First-principles data

When the first TS on the In–N cleavage pathway for attack of HF together with H₃O⁺ on the InN model cluster In(NH₂)₂(NH₃)-NHIn(NH₂)₂(NH₃) in water (3 further explicit waters, etchant at 1 mol/L, its parts already together, a path on which the metal first binds the new group; at this point: In-F forms) is calculated with B3LYP-D4/C-PCM, the In–N(leaving group) distance is 2.154 Å, the magnitude of the imaginary frequency ν‡ is 66 1/cm, the bond-forming In–F distance is 2.990 Å and the entering group–reaction centre–leaving group angle is 70 deg.
We ran B3LYP-D4/C-PCM on the second transition state in the aqueous cleavage of the In-N bond of In(NH2)2(NH3)-NHIn(NH2)2(NH3) (a cluster model of InN) by H2O2 (keeping its O-O bond) (3 further explicit waters, etchant at 1 mol/L, a path on which the metal first binds the new group; at this point: In-N breaks) and found that its In–N(leaving group) distance is 2.833 Å and its magnitude of the imaginary frequency ν‡ is 80 1/cm.
We ran B3LYP-D4/C-PCM on the first transition state in the aqueous oxidation of the In-N bond of In(OH)2(H2O)-NH2 (a cluster model of InN) by H2O2 (3 further explicit waters, etchant at 1 mol/L, multistep oxidation; at this point: In-O forms and H transfer) and found that its In–N(leaving group) distance is 2.253 Å, its magnitude of the imaginary frequency ν‡ is 1014 1/cm, its bond-forming In–O distance is 2.456 Å and its entering group–reaction centre–leaving group angle is 83 deg.